crystal; system; theory; remark; result
CH3NH2* on Al/Cu-terminated θ-CuAl2(101); -; rev-vdW-DF2; this method missed its lab check on binding energies; "G_ads (harmonic), 10 Pa, 200 °C 0.17 eV; G_ads (harmonic), 10 Pa, 300 °C 0.41 eV; G_ads (harmonic), 10 Pa, 400 °C 0.64 eV"
CH2CF2/Rh(100); -; r2SCAN+rVV10//rev-vdW-DF2; the same calculation in rev-vdW-DF2 missed its lab check on binding energies; "G_ads (harmonic), 10 Pa, 200 °C -0.45 eV; G_ads (harmonic), 10 Pa, 300 °C -0.19 eV; G_ads (harmonic), 10 Pa, 400 °C 0.06 eV"
BH2N(C(CH3)(NCH(CH3)2))(CH(CH3)2)* on Co(0001); -; optB88-vdW//rev-vdW-DF2; "the same calculation in rev-vdW-DF2 missed its lab check on binding energies; a lower, chelated state may have been missed"; G_ads (harmonic), 10 Pa, 400 °C -0.08 eV
CH3NCHC(CH2)OH on a NiSi(010) surface terminated by both Ni and Si atoms (indexed with b < a < c); -; RPBE//rev-vdW-DF2; the same calculation in rev-vdW-DF2 missed its lab check on binding energies; "G_ads (harmonic), 10 Pa, 200 °C 0.25 eV; G_ads (harmonic), 10 Pa, 300 °C 0.55 eV; G_ads (harmonic), 10 Pa, 400 °C 0.86 eV"
AlH2F(ads) on NiAl(100) with Al termination; -; RPBE//rev-vdW-DF2; the same calculation in rev-vdW-DF2 missed its lab check on binding energies; "G_ads (harmonic), 10 Pa, 200 °C -0.92 eV; G_ads (harmonic), 10 Pa, 300 °C -0.66 eV; G_ads (harmonic), 10 Pa, 400 °C -0.41 eV"
O2 adsorbed on Al-terminated Ni2Al3(10-11); -; r2SCAN+rVV10//rev-vdW-DF2; "the same calculation in rev-vdW-DF2 missed its lab check on binding energies; some starts fell apart, so it may be short-lived"; "G_ads (harmonic), 10 Pa, 200 °C -2.68 eV; G_ads (harmonic), 10 Pa, 300 °C -2.43 eV; G_ads (harmonic), 10 Pa, 400 °C -2.18 eV"
AlCp adsorbed on Al-terminated D023-ZrAl3(110); -; RPBE//rev-vdW-DF2; the same calculation in rev-vdW-DF2 missed its lab check on binding energies; "G_ads (harmonic), 10 Pa, 200 °C 0.03 eV; G_ads (harmonic), 10 Pa, 300 °C 0.27 eV; G_ads (harmonic), 10 Pa, 400 °C 0.51 eV"
AlI3 adsorbed on Al/Cu-terminated η2-CuAl(001) (axes b < c < a); -; RPBE//rev-vdW-DF2; the same calculation in rev-vdW-DF2 missed its lab check on binding energies; "G_ads (harmonic), 10 Pa, 200 °C -0.10 eV; G_ads (harmonic), 10 Pa, 300 °C 0.17 eV; G_ads (harmonic), 10 Pa, 400 °C 0.43 eV"
SiH3F adsorbed on Si-terminated HfSi(210) (axes b < c < a); -; optB88-vdW//rev-vdW-DF2; the same calculation in rev-vdW-DF2 missed its lab check on binding energies; "G_ads (harmonic), 10 Pa, 200 °C -0.10 eV; G_ads (harmonic), 10 Pa, 300 °C 0.16 eV; G_ads (harmonic), 10 Pa, 400 °C 0.41 eV"
Al(Me-amd)Cl2 adsorbed on Al/Sc-terminated Al3Sc(111); Me-amd: N,N'-dimethylacetamidinate; r2SCAN+rVV10//rev-vdW-DF2; "the same calculation in rev-vdW-DF2 missed its lab check on binding energies; a pose with a barely broken bond is lower; some starts fell apart, so it may be short-lived"; "G_ads (harmonic), 10 Pa, 200 °C 0.01 eV; G_ads (harmonic), 10 Pa, 300 °C 0.31 eV"
cyclo[CH2CH2CH2CH2CH2] adsorbed on Co/Si-terminated CoSi2(110); -; optB88-vdW//rev-vdW-DF2; the same calculation in rev-vdW-DF2 missed its lab check on binding energies; "G_ads (harmonic), 10 Pa, 200 °C 0.55 eV; G_ads (harmonic), 10 Pa, 300 °C 0.78 eV; G_ads (harmonic), 10 Pa, 400 °C 1.01 eV"
adsorbed MoO2I2 on the Mo–Si-terminated t-MoSi2(110) surface (t = tetragonal); -; r2SCAN+rVV10//rev-vdW-DF2; the same calculation in rev-vdW-DF2 missed its lab check on binding energies; "G_ads (harmonic), 10 Pa, 200 °C -3.18 eV; G_ads (harmonic), 10 Pa, 300 °C -2.89 eV; G_ads (harmonic), 10 Pa, 400 °C -2.61 eV"
N2_ads on iridium (100); -; r2SCAN+rVV10//rev-vdW-DF2; the same calculation in rev-vdW-DF2 missed its lab check on binding energies; "G_ads (harmonic), 10 Pa, 200 °C 0.28 eV; G_ads (harmonic), 10 Pa, 300 °C 0.50 eV; G_ads (harmonic), 10 Pa, 400 °C 0.71 eV"
SiH2Br2(ads) on the mixed Sc–Si termination of ScSi(010) (unit cell edges c < a < b); -; rev-vdW-DF2; "this method missed its lab check on binding energies; an adsorbate has partly split; some starts fell apart, so it may be short-lived"; "G_ads (harmonic), 10 Pa, 200 °C -1.97 eV; G_ads (harmonic), 10 Pa, 300 °C -1.73 eV; G_ads (harmonic), 10 Pa, 400 °C -1.49 eV"
Hacac adsorbed on Al/Ru-terminated RuAl(110); Hacac: acetylacetone (enol); rev-vdW-DF2; this method missed its lab check on binding energies; "G_ads (harmonic), 10 Pa, 200 °C -0.27 eV; G_ads (harmonic), 10 Pa, 300 °C 0.04 eV; G_ads (harmonic), 10 Pa, 400 °C 0.35 eV"
cyclo[CH(SiI3)CHCHCHCH] adsorbate on Si-terminated ZrSi2(021), Miller indices for c < a < b; -; r2SCAN+rVV10//rev-vdW-DF2; the same calculation in rev-vdW-DF2 missed its lab check on binding energies; "G_ads (harmonic), 10 Pa, 200 °C -0.31 eV; G_ads (harmonic), 10 Pa, 300 °C 0.02 eV; G_ads (harmonic), 10 Pa, 400 °C 0.34 eV"